Simulation summary

SOGGA gives B2NP [R3m] (+1.5% biaxial strain in the (0001) plane) (remark: doubtful: the gap is so narrow that the bands may be crossed or inverted) a theoretical lowest direct bandgap of 1.190 eV.